Task: estimate the r2SCAN+rVV10 result for ZnMnGa4Se8 [P-4].
Answer: V/N 24.1 Å³ per atom

Task: estimate the r2SCAN result for Yb2Pt2Br [R-3m].
Answer: V/N 25.6 Å³ per atom

Q: What does r2SCAN give for rubidium dititanate (Rb2Ti2O5) [C2/m]?
A: The V/N is 16.6 Å³ per atom.

Q: What does r2SCAN give for AlGe2O5(OH) [P-1]?
A: The V/N is 11.3 Å³ per atom.

Task: estimate the PBE result for LiLaGe [P63mc].
Answer: V/N 23.6 Å³ per atom

Q: What does r2SCAN give for Ni3AlH [Pm-3m]?
A: The V/N is 9.2 Å³ per atom.

Q: What does PBE give for YbI2 [Cmce]?
A: The V/N is 46.9 Å³ per atom.

Q: What does r2SCAN+rVV10 give for BaCu2Te2 [I4/mmm]?
A: The V/N is 25.4 Å³ per atom.

Q: What does PBE give for ordered Rb0.5K0.5I0.5Br0.5 [R3m]?
A: The V/N is 44.7 Å³ per atom.

Task: estimate the r2SCAN+D3 result for AgTe2I [P21/c].
Answer: V/N 33.7 Å³ per atom

Task: estimate the r2SCAN+U result for MnCrF4 [P-1].
Answer: V/N 13.0 Å³ per atom

Task: estimate the HSEsol result for RbCdAs [P4/nmm].
Answer: V/N 28.6 Å³ per atom

Task: estimate the r2SCAN result for Co2Fe2As3S5 [P1].
Answer: V/N 14.3 Å³ per atom

Q: What does r2SCAN+rVV10 give for La4BiO4Br [C2/m]?
A: The V/N is 22.2 Å³ per atom.

Task: estimate the r2SCAN+U result for Cu3Mn5O12 [Im-3].
Answer: V/N 9.2 Å³ per atom

Task: estimate the r2SCAN+rVV10 result for ordered Mg0.75Cd0.25Se [P-43m].
Answer: V/N 26.6 Å³ per atom